amorphous-phase HfO$_2$, θ(F) = 6.7 nm⁻², etch step *HfF4 + *O + HF(g) + HF(g) → *HfF4-F + *O-H + HF(g) (HF splitting its H-F bond over HfF4 and O, with a second HF as the proton's relay), initial bond lengths at one Hf site: Hf–O 1.96, 2.03, 2.03 Å, Hf–F 2.16, 2.18, 2.25, 2.43 Å, cell area 1.19 nm² by HSE06-D3(BJ)//r²SCAN+rVV10 (remark: not checked against measurements; a barrierless path may exist; a higher saddle may lie on the way; one patch of a glass that a learned potential made; one site of one small amorphous model; other bonds change too; the saddle covers only a later part of the step; the saddle may be that of another motion; the surface is metastable, as it has a lower form) -> effective barrier including desorption, defined as the largest rise from any state to a later state 0.87 eV
InGaZnO$_4$ in a low-density amorphous state at 5.53 g/cm³, O atom (bonded to 1 In, 1 Ga and 2 Zn; 2.59 Å from the defect) at an O vacancy holding two H (charge 0; as two H on metals; the missing O was bonded to 2 In and 1 Zn; nearest metals In at 2.0 Å, Zn at 2.1 Å, In at 2.1 Å, Zn at 3.6 Å and Zn at 3.6 Å) by r²SCAN (remark: such values missed their lab check; a learned potential made the glass; the sign means little, as η is near 1) -> ¹⁷O quadrupole coupling C_Q (eQV_zz/h) -2.69 MHz, EFG tensor asymmetry 0.93
H_fcc/Ru(0001) at θ_H = 1, surface Ru atom (bonded to 2 H and 9 Ru; level with the adsorbate-free surface's top heavy atom; one of 3 alike) beside reacted 1,3-dimethylimidazol-2-ylidene (turned into C5H9N2 (with H from the slab, with no bond to the surface)), θ = 0.99 nm⁻² by PBEsol ΔSCF on r²SCAN+rVV10 geometries (remark: its lab check passed, but had no case like this; other products may be lower) -> Ru 3d5/2 binding energy (referenced to the Fermi level, calibrated to one measured line) 279.73 eV, Ru 3d5/2 core-level shift with respect to the substrate line -0.26 eV
silanol-terminated SiO$_2$(101) in the α-cristobalite structure, α$_{OH}$ = 4.9 OH/nm² (single silanols only), reaction O-H* + Cu(acac)2 → O-Cu(acac)* + Hacac (first ligand exchange), slab model with a 1.63 nm² lateral cell by r²SCAN+rVV10 (remark: not checked against measurements) -> ΔE$_{ads}$ before reaction (negative if bound) -1.43 eV, E$_{rxn}$ (separated products vs. separated reactants) 0.17 eV, reaction energy ΔE, separated reactants → separated products, at the most favorable site found 0.11 eV, reaction energy excluding product desorption (separated reactants to adsorbed products) -1.11 eV, desorption energy of the volatile product 1.27 eV